Computed values

With DFT (PBE), we obtain for Li2Ga (space group P63/mmc, hexagonal) (in the unit cell of Ti2Ga) an average nearest-neighbor distance of 2.656 Å and a mean radius of the first coordination shell around the lithium site of 2.877 Å. Calculations on wolframite-type nickel tungsten oxide (+3% [100] uniaxial strain, lateral dimensions fixed) with B3LYP (remark: not the ground state) yield a total magnetic moment per atom of 0.33 μB per atom. With DFT (PBE), we obtain for Ba2LaNbO6 (space group Fm-3m, cubic) a theoretical bandgap energy of 3.07 eV. With PBE+D2, we obtain for SbTe (space group P63/mmc, hexagonal) a Fermi velocity averaged over the Fermi surface of 5.109 10⁵ m/s and a total energy with respect to the P-3m1 structure of 399.8 meV/atom. With PBE0@PBE, we obtain for ordered MgCl1.5Br0.5 (space group P3m1, trigonal) a theoretical Eg^dir of 6.571 eV. Calculations on ordered Sc0.5Al0.5N (space group P3m1, trigonal) with PET-MAD-S 1.6+D3(BJ) (machine-learned potential) yield a volume of 12.2 Å^3/atom. With SevenNet-l3i5 (machine-learned potential), we obtain for TiTaNbN3 (space group I4mm, tetragonal) a G_VRH of 78.87 GPa, a Young's modulus E in the Hill approximation of 218.0 GPa, an elastic stiffness constant C11 of 410.3 GPa, an elastic stiffness constant C12 of 316.6 GPa, an elastic stiffness constant C13 of 215.1 GPa and an elastic stiffness constant C33 of 461.1 GPa. Calculations on a free-standing 2D crystal of PdTaNbSe6 (in the unit cell of PdTaNbS6) with DFT (r2SCAN) yield an E_vac − EF of 5.05 eV.